Calculated properties

| Crystal | Symmetry | Case | Method | Remark | Result |
|---|---|---|---|---|---|
| WMoPtAl₉ | P312, #149 | - | HSE | doubtful: it includes the strain energy of another functional's geometry | formation energy per atom -0.29 eV/atom |
| Hf₃NbC₄ | P4/mmm, #123 | using the Hf₃ZrC₄ cell parameters | r²SCAN | - | electron-phonon resistivity at 300 K 27.3 μΩ-cm |